First-principles data

r²SCAN+D3(BJ) predicts that Zr3Ti3Te4 (space group Amm2) (-1% uniaxial strain along [100]) has a unit-cell parameter a of 5.055 Å, a b of 5.113 Å, a cell parameter along the c axis of 18.16 Å, a mass density of 6.564 g/cc, an average nearest-neighbor distance of 2.850 Å and a shortest Ti–neighbor distance in the first coordination shell of 2.813 Å.
DFT-PBEsol gives Ca₃PBrI₂ (space group Pm, #6) (on the lattice of Cd3PBrI2) (remark: without LO-TO splitting) an ω_max(Γ) of 343 cm⁻¹.
DFT-PBEsol gives FeMn₂Ti₃ (space group P4/mmm, #123) (+3% biaxial strain in the (001) plane) a magnetization M of 0.21 μB/atom.
HISS gives GaBP2 (space group Cm) a theoretical band gap of 2.00 eV.
SevenNet-0 (machine-learned potential) predicts that RbBrF2 (space group P63/mmc) (-1% biaxial strain in the (0001) plane) has a lowest optical phonon frequency at Γ (imaginary shown as negative) of 20.41 cm⁻¹.
DFT (r2SCAN) predicts that AlCuNiTi (space group F4̄3m, #216) (-0.5% biaxial strain in the (001) plane) has an electronic DOS in a window of about ±0.2 eV centered on the Fermi energy of 0.480 states/eV per atom, an average Fermi velocity of 3.286 10⁵ m/s, a strain energy per atom of 0.349 meV/atom and an average in-plane stress (σ_xx + σ_yy)/2 (tensile > 0) of -0.858 GPa.
hybrid DFT (HSE06) predicts that In2CH2 (space group P-3m1) (remark: without LO-TO splitting) has an ω_max(Γ) of 1818 cm⁻¹.
SevenNet-l3i5 (machine-learned potential) predicts that InCuNi₂ (space group P4/mmm, #123) has a ΔH_f of -0.08 eV atom⁻¹.
optB88-vdW gives CoIrYSi₂ (space group I4̄m2, #119) an electronic DOS in a window of about ±0.2 eV centered on the Fermi energy of 0.467 states/eV per atom.
LDA+U predicts that TiAg₃LiSe₄ (space group P4̄3m, #215) has a directionally averaged hole effective mass (harmonic mean) of 0.513 mₑ, a Voigt–Reuss–Hill shear modulus of 13.59 GPa, a Young's modulus (Voigt–Reuss–Hill average) of 36.50 GPa, a C11 of 63.92 GPa and a C12 of 26.13 GPa.
DFT-PBEsol gives In₂Au₂MgCa (space group P3̄m1, #164) an electronic DOS in a window of about ±0.2 eV centered on the Fermi energy of 0.399 states/eV per atom, a Voigt–Reuss–Hill shear modulus of 19.05 GPa, a Young's modulus (Voigt–Reuss–Hill average) of 51.58 GPa, a C11 of 130.8 GPa, a C12 of 91.79 GPa and a C13 of 38.92 GPa.
HSEsol predicts that TlHSe (space group I4mm, #107) (on the lattice of CsHSe) has a theoretical minimum direct energy gap of 2.522 eV.
DFT (r2SCAN) gives Au₂ThRb₂Te₄ (space group C2/m, #12) a lowest optical phonon frequency at Γ (imaginary shown as negative) of 15.74 cm⁻¹.
DFT-PBEsol gives B₅PAs₂Sb₂ (space group Imm2, #44) a ΔH_f of 0.13 eV atom⁻¹.
DFT-PBEsol predicts that InCuPdHf (space group F4̄3m, #216) (+3% biaxial strain in the (110) plane) has a V/N of 17.1 Å3/atom.
DFT-PBEsol predicts that CsNbCl6 (space group R-3) (at 4 GPa) has a theoretical minimum direct energy gap of 2.196 eV.
hybrid DFT (HSE06) gives ordered Cs₁.₅Li₁.₅P (space group R3̄m, #166) (on the lattice of Cs3Li3As2) a theoretical minimum direct energy gap of 2.130 eV.
DFT-PBEsol predicts that Cd₂Be₂Se₃S (space group Cm, #8) has a m_e* of 0.17 mₑ.
DFT-PBEsol predicts that BeO (space group P42/mnm) (-1% uniaxial strain along [001]) has a strain energy per atom of 1.027 meV/atom and a longitudinal stress in uniaxial tension (+) or compression (−) of -4.170 GPa.
hybrid DFT (HSE06) gives ZnO (space group R3m, #160) (+3% uniaxial strain along [0001]) a theoretical band gap of 2.37 eV. When unstrained ZnO (hexagonal) is measured, the band gap is 3.3 eV (298 K, direct, approximate).
HSE12s gives IrRuMoO₆ (space group P3m1, #156) (-1% biaxial strain in the (0001) plane) an electronic DOS in a window of about ±0.2 eV centered on the Fermi energy of 0.168 states/eV per atom, a spin polarization near the Fermi level of 20.62 %, a largest local magnetic moment (spin contribution) of 1.409 μ_B, a strain energy per atom of 5.792 meV/atom and an average in-plane stress (σ_xx + σ_yy)/2 (tensile > 0) of -6.773 GPa.
MACE-MPA-0+D3(BJ) (machine-learned potential) predicts that NaSbO₂ (space group C2/c, #15) (remark: doubtful: it relaxed to a cell whose proportions differ from the given one's by over 8%) has a Voigt–Reuss–Hill shear modulus of 27.88 GPa, a Young's modulus (Voigt–Reuss–Hill average) of 70.48 GPa, a Poisson's ratio (Voigt–Reuss–Hill average) of 0.264, a longitudinal sound velocity v_l (polycrystalline) of 4.231 km/s, a v_t (polycrystal) of 2.396 km/s and a Debye temperature (elastic) of 320.9 K.
HSE12s+SOC predicts that PtRuO₄ (space group Cmmm, #65) (at 6 GPa) (remark: doubtful) has a theoretical minimum direct energy gap of 1.710 eV.
HISS gives HgNbI₄ (space group C2/m, #12) an electronic DOS in a window of about ±0.2 eV centered on the Fermi energy of 0.147 states/eV per atom.